reaction Ir(cod)Cp(g) + 1/2 CH3OH(g) → Ir(s) + cod(g) + CpH(g) + 1/2 HCHO(g), cod: 1,5-cyclooctadiene by rev-vdW-DF2 (remark: this method missed its lab check, putting depositions too far uphill) -> electronic energy of reaction 0.43 eV, reaction Gibbs energy at 200 °C with all gaseous species at partial pressures of 1 bar -0.57 eV, reaction Gibbs energy at 300 °C with all gaseous species at partial pressures of 1 bar -0.77 eV, reaction Gibbs energy at 400 °C with all gaseous species at partial pressures of 1 bar -0.96 eV
the reaction 5 MoH2Cp2(g) + 3/2 Si2H6(g) → Mo5Si3(s) + 10 CpH(g) + 9/2 H2(g) by RPBE//rev-vdW-DF2 (remark: this method missed its lab check, putting depositions too far uphill) -> electronic energy of reaction -3.85 eV, reaction Gibbs energy at 200 °C with all gaseous species at partial pressures of 1 bar -9.32 eV, reaction Gibbs energy at 300 °C with all gaseous species at partial pressures of 1 bar -10.49 eV, reaction Gibbs energy at 400 °C with all gaseous species at partial pressures of 1 bar -11.64 eV
reaction Ni(EtCp)2(g) + 1/2 Si2Cl6(g) + 1/2 H2(g) → NiSi(s) + 2 cyclo[C(CHCH3)CHCHCHCH](g) + 3 HCl(g) by rev-vdW-DF2 (remark: this method missed its lab check, putting depositions too far uphill) -> electronic energy of reaction 2.60 eV, reaction Gibbs energy at 200 °C with all gaseous species at partial pressures of 1 bar 0.18 eV, reaction Gibbs energy at 300 °C with all gaseous species at partial pressures of 1 bar -0.26 eV, reaction Gibbs energy at 400 °C with all gaseous species at partial pressures of 1 bar -0.70 eV
reaction 4 Ti(CH3)Cl3(g) + 3/2 (CH3)2NNH2(g) → TiN(s) + 3 TiCl4(g) + 1/2 HN(CH3)2(g) + CH3NCH2(g) + 2 CH3(g) + 2 CH4(g) + 1/2 NH3(g) by rev-vdW-DF2 (remark: this method missed its lab check, putting depositions too far uphill) -> electronic energy of reaction -1.77 eV, reaction Gibbs energy at 200 °C with all gaseous species at partial pressures of 1 bar -3.94 eV, reaction Gibbs energy at 300 °C with all gaseous species at partial pressures of 1 bar -4.33 eV, reaction Gibbs energy at 400 °C with all gaseous species at partial pressures of 1 bar -4.72 eV
reaction Cu(P(CH3)3)Cp(g) + 5/18 Al(C2H5)3(g) → Cu(s) + 5/18 Al(C2H5)2Cp(g) + 5/6 CpH(g) + P(CH3)3(g) by optB88-vdW//rev-vdW-DF2 (remark: this method missed its lab check, putting depositions too far uphill) -> electronic energy of reaction -0.21 eV, reaction Gibbs energy at 200 °C with all gaseous species at partial pressures of 1 bar -0.74 eV, reaction Gibbs energy at 300 °C with all gaseous species at partial pressures of 1 bar -0.84 eV, reaction Gibbs energy at 400 °C with all gaseous species at partial pressures of 1 bar -0.93 eV
reaction TaI5(g) → TaI5(s) by optB88-vdW//rev-vdW-DF2 (remark: this method missed its lab check, putting depositions too far uphill) -> electronic energy of reaction -1.54 eV, reaction Gibbs energy at 200 °C with all gaseous species at partial pressures of 1 bar -0.59 eV, reaction Gibbs energy at 300 °C with all gaseous species at partial pressures of 1 bar -0.40 eV, reaction Gibbs energy at 400 °C with all gaseous species at partial pressures of 1 bar -0.22 eV
reaction Cu(hfac)(vtms)(g) + 7/2 [AlH(CH3)2]2(g) → CuAl2(s) + Al(hfac)(CH3)2(g) + 4 Al(CH3)3(g) + vtms(g) + 7/2 H2(g), hfac: hexafluoroacetylacetonate, vtms: vinyltrimethylsilane, SiC5H12 by r2SCAN+rVV10//rev-vdW-DF2 (remark: this method missed its lab check, putting depositions too far uphill) -> electronic energy of reaction 0.06 eV, reaction Gibbs energy at 200 °C with all gaseous species at partial pressures of 1 bar -3.63 eV, reaction Gibbs energy at 300 °C with all gaseous species at partial pressures of 1 bar -4.34 eV, reaction Gibbs energy at 400 °C with all gaseous species at partial pressures of 1 bar -5.05 eV
the reaction RuCp2(g) + 45/4 O2(g) → Ru(s) + 10 CO2(g) + 5/2 H2(g) + 5/2 H2O(g) by RPBE//rev-vdW-DF2 (remark: this method missed its lab check, putting depositions too far uphill) -> electronic energy of reaction -45.90 eV, reaction Gibbs energy at 200 °C with all gaseous species at partial pressures of 1 bar -47.44 eV, reaction Gibbs energy at 300 °C with all gaseous species at partial pressures of 1 bar -47.75 eV, reaction Gibbs energy at 400 °C with all gaseous species at partial pressures of 1 bar -48.07 eV
the reaction Pt(acac)2(g) + 2 AlH3(N(CH3)3)(g) → Pt(s) + 2 AlH2(acac)(g) + 2 N(CH3)3(g) + H2(g), acac: acetylacetonate by r2SCAN+rVV10//rev-vdW-DF2 (remark: this method missed its lab check, putting depositions too far uphill) -> electronic energy of reaction -3.83 eV, reaction Gibbs energy at 200 °C with all gaseous species at partial pressures of 1 bar -5.39 eV, reaction Gibbs energy at 300 °C with all gaseous species at partial pressures of 1 bar -5.68 eV, reaction Gibbs energy at 400 °C with all gaseous species at partial pressures of 1 bar -5.97 eV
reaction Co(EtCp)2(g) + 5 (CH3)3CNH2(g) → Co(s) + 5 CH3C(CH2)NH2(g) + 19/2 C2H4(g) by RPBE//rev-vdW-DF2 (remark: this method missed its lab check, putting depositions too far uphill) -> electronic energy of reaction 8.08 eV, reaction Gibbs energy at 200 °C with all gaseous species at partial pressures of 1 bar 0.24 eV, reaction Gibbs energy at 300 °C with all gaseous species at partial pressures of 1 bar -1.22 eV, reaction Gibbs energy at 400 °C with all gaseous species at partial pressures of 1 bar -2.66 eV
reaction 54/5 CuAl(s) + Al(CH3CH(CH2)CH3)3(g) → 6/5 Cu9Al4(s) + 7/4 Al4C3(s) + 27/4 CH4(g) by rev-vdW-DF2 (remark: this method missed its lab check, putting depositions too far uphill) -> electronic energy of reaction -3.31 eV, reaction Gibbs energy at 200 °C with all gaseous species at partial pressures of 1 bar -7.25 eV, reaction Gibbs energy at 300 °C with all gaseous species at partial pressures of 1 bar -7.94 eV, reaction Gibbs energy at 400 °C with all gaseous species at partial pressures of 1 bar -8.63 eV
reaction Al(C2H5)3(g) + NiCp(NO)(g) → NiAl(s) + 5 C2H4(g) + CO(g) + 1/2 N2(g) by r2SCAN+rVV10//rev-vdW-DF2 (remark: this method missed its lab check, putting depositions too far uphill) -> electronic energy of reaction 0.54 eV, reaction Gibbs energy at 200 °C with all gaseous species at partial pressures of 1 bar -2.93 eV, reaction Gibbs energy at 300 °C with all gaseous species at partial pressures of 1 bar -3.58 eV, reaction Gibbs energy at 400 °C with all gaseous species at partial pressures of 1 bar -4.23 eV
the reaction 5 Ti(N(CH3)2)4(g) + 4 SiCl4(g) → Ti5Si4(s) + 20 CH3NCH2(g) + 2 H2(g) + 16 HCl(g) by rev-vdW-DF2 (remark: this method missed its lab check, putting depositions too far uphill) -> electronic energy of reaction 37.71 eV, reaction Gibbs energy at 200 °C with all gaseous species at partial pressures of 1 bar 14.31 eV, reaction Gibbs energy at 300 °C with all gaseous species at partial pressures of 1 bar 10.13 eV, reaction Gibbs energy at 400 °C with all gaseous species at partial pressures of 1 bar 5.93 eV
balanced reaction Mo(C6H6)2(g) + 9 CH3OH(g) ⟶ Mo(s) + 12 CH4(g) + 9 CO(g) by optB88-vdW//rev-vdW-DF2 (remark: this method missed its lab check, putting depositions too far uphill) -> electronic energy of reaction -0.80 eV, reaction Gibbs energy at 200 °C with all gaseous species at partial pressures of 1 bar -9.48 eV, reaction Gibbs energy at 300 °C with all gaseous species at partial pressures of 1 bar -11.03 eV, reaction Gibbs energy at 400 °C with all gaseous species at partial pressures of 1 bar -12.57 eV
reaction Mo((CH3)3CN)2(N(CH3)2)2(g) + 2 SiH3Cl(g) → MoSi2(s) + 2 (CH3)3CNH2(g) + 2 CH3NCH2(g) + H2(g) + 2 HCl(g) by optB88-vdW//rev-vdW-DF2 (remark: this method missed its lab check, putting depositions too far uphill) -> electronic energy of reaction 1.37 eV, reaction Gibbs energy at 200 °C with all gaseous species at partial pressures of 1 bar -1.18 eV, reaction Gibbs energy at 300 °C with all gaseous species at partial pressures of 1 bar -1.71 eV, reaction Gibbs energy at 400 °C with all gaseous species at partial pressures of 1 bar -2.23 eV
reaction MoH2Cp2(g) + NH3(g) → MoN(s) + 25/6 C2H2(g) + 5/3 CH4(g) by optB88-vdW//rev-vdW-DF2 (remark: this method missed its lab check, putting depositions too far uphill) -> electronic energy of reaction 6.30 eV, reaction Gibbs energy at 200 °C with all gaseous species at partial pressures of 1 bar 2.93 eV, reaction Gibbs energy at 300 °C with all gaseous species at partial pressures of 1 bar 2.29 eV, reaction Gibbs energy at 400 °C with all gaseous species at partial pressures of 1 bar 1.66 eV